- Ti$_{2}$CrN$_{3}$ (space group I4/mmm, no. 139): DFT-PBEsol bulk modulus 289 GPa
- Cr$_{2}$VNb$_{2}$N$_{5}$ (space group P$\bar{1}$, no. 2), atomic ordering with P$\bar{1}$ symmetry: MACE-MPA-0 (machine-learned potential) bulk modulus 240 GPa
- SnSeTe (space group C2/m): rVV10 bulk modulus 44 GPa
- Zr$_{2}$Te (space group P6$_{3}$/mmc, no. 194): PET-OMat-S (machine-learned potential) bulk modulus 86 GPa
- Ta$_{5}$Co (space group P4/mmm, no. 123): MACE-MPA-0 (machine-learned potential) bulk modulus 205 GPa
- Ir2Pt2Cu3 (space group C2/m): PET-OMat-S (machine-learned potential) bulk modulus 206 GPa
- ZrAgSi$_{2}$ (space group P4/nmm, no. 129): DFT-r2SCAN bulk modulus 125 GPa
- In$_{2}$Sc$_{3}$GaN$_{6}$ (space group Pm, no. 6): DFT-r2SCAN bulk modulus 195 GPa